GaN (gallium nitride), Be-vacancy pair (Be(Ga)–V(N)), ground-state structure at each charge state q
functional: HSE
remark: not checked against measurements
relaxation volume (charge 0): -8.2 Å³
slope of the formation energy with tensile biaxial strain in the (001) plane (charge 0): 275 meV/%
slope of the formation energy with tensile strain under uniaxial stress along [100] (charge 0): 94 meV/%

Ge3N4 (germanium nitride) (P6_3/m), structure type β-Si3N4, tensile axis ∥ [2-1-10], other σij = 0
functional: RPBE
true tensile stress (at 1% tensile strain): 2.06 GPa
true tensile stress (at 2.5% tensile strain): 5.15 GPa
true tensile stress (at 5% tensile strain): 10.4 GPa
true tensile stress (at 7.5% tensile strain): 15.5 GPa
true tensile stress (at 10% tensile strain): 20.4 GPa
true tensile stress (at 12.5% tensile strain): 24.7 GPa

amorphous indium-gallium oxide (1:5 In:Ga), O atom (bonded to 3 Ga; 2.87 Å from the defect) at interstitial H (charge -1; as H on metal; nearest metals Ga at 1.6 Å, Ga at 2.3 Å, Ga at 2.4 Å, Ga at 2.8 Å and Ga at 3.0 Å)
functional: r²SCAN
remark: such values missed their lab check; a learned potential made the glass; usually not the lowest form at this charge
quadrupole coupling C_Q of ¹⁷O: 5.15 MHz
field-gradient asymmetry η: 0.46

theta-alumina, Hf-H pair (Hf(Al)–H(i)), charge +1, spin 1/2, on the Al site with 6 O at a mean 1.93 Å, about Cs symmetry, nucleus: O with 3 Al at 1.77 to 1.88 Å, 2.88 Å from the atom with the most spin
functional: r²SCAN on HSE06 geometries
remark: this charge is never the stable one; in a test radical the isotropic part was over 25% off the all-electron value
isotropic ¹⁷O hyperfine coupling a: -55.9 MHz
axial ¹⁷O hyperfine coupling b (A∥ = a + 2b): -6.36 MHz

Zr in place of Hf at the 180° domain wall on (010) in polar orthorhombic (Pca21) Hf0.5Zr0.5O2, with the tetragonal pattern kept and the polar layers in register, cations ordered in planes that alternate along c, at -1% biaxial strain across the polar axis, charge 0, defect at (0, 0, 0) of the non-polar parent's cell, one defect per 53 Å² of wall, wall moving with oxygen staying in its cation tetrahedron
functional: PBEsol on r²SCAN+rVV10 geometries
remark: not checked against measurements
barrier for the wall to step through the defect (easier direction): 0.053 eV
barrier for the wall to step through the defect (harder direction): 0.083 eV
highest overall climb for the wall to pass the defect (easier direction): 0.104 eV
highest overall climb for the wall to pass the defect (harder direction): 0.109 eV
barrier for the same area of wall without the defect: 0.080 eV

diamond-cubic Ge (Fd-3m), Si on Ge's site next to interstitial H, at the measured lattice, charge 0, spin 1/2, about C3v symmetry, nucleus: Ge with 4 Ge at 2.43 to 2.45 Å, 6.65 Å from the atom with the most spin, mean of 3 alike
functional: PBEsol on HSE06 geometries
remark: this charge is never the stable one; probably depends on the cell's size
net spin on the atom (in its Voronoi cell): 0.008 electrons

one Cd atom on free-standing monolayer 1H-WSe2 with two neighbouring empty Se columns
functional: rev-vdW-DF2 on r²SCAN+rVV10 geometries
remark: not checked against measurements
barrier to pass through the sheet from where it lands: 0.73 eV
barrier to pass through the sheet from its deepest site: 0.82 eV

ZrC (zirconium carbide) (Fm-3m), indium impurity atoms dissolved, rich limits from the elemental reference phases or the onset of spontaneous vacancy formation, neglecting secondary compound phases
functional: RPBE on r²SCAN geometries
remark: the same calculation in r2SCAN missed its lab check
equilibrium activation energy of diffusion by C vacancies, from its most stable site (Zr-rich): 3.04 eV
equilibrium activation energy of diffusion by C vacancies, from its most stable site (C-rich): 5.42 eV

Mo (Im-3m), H-O pair (interstitial H and interstitial O), 108-site supercell, 2.29 Å apart, sharing 1 host neighbour, H beside 4 Mo, O beside 4 Mo
functional: PBEsol on rescaled r²SCAN geometries
remark: not checked against measurements
binding energy (positive if they attract): 0.182 eV

gas-phase dissociative electron attachment e⁻ + MnCp(CO)2(CNMe) → Mn(CO)2(CNMe)⁻ + Cp, CNMe: methyl isocyanide
functional: r²SCAN-D4//ωB97X-D3(BJ)
remark: not checked against measurements; the double hybrid and the other functionals disagree
thermochemical threshold energy at 0 K: 3.34 eV

Al7 B1 N8 (Cm), substitutional Cd impurity at the Al site, ordered alloy, Wyckoff position 4b coordinated by 4 N atoms at 1.90 Å on average, in the growth limit that minimizes the defect formation energy, with Cd and Al chemical potentials of 0 and -2.23 eV referenced to the pure elements
functional: r²SCAN with HSE06 band edges
remark: the host itself is unstable; the chemical potentials are unsure; not checked against measurements
formation energy with Fermi level at valence band top (charge +2): 2.02 eV
formation energy with Fermi level at valence band top (charge 0): 3.89 eV
formation energy with Fermi level at valence band top (charge -1): 5.13 eV
formation energy with Fermi level at valence band top (charge -2): 10.63 eV
formation energy with Fermi level at valence band top (charge -3): 15.54 eV
formation energy with Fermi level in mid gap: 2.58 eV

HCOO coadsorbed with acac on Rh(111) (acac preadsorbed at 1.3 nm⁻²), 1.57 nm² cell, acac: acetylacetonate
functional: rev-vdW-DF2
shortest bond from adsorbate O to surface Rh: 2.09 Å
longest O-C bond length within the adsorbate: 1.27 Å
C-H bond length within the adsorbate: 1.11 Å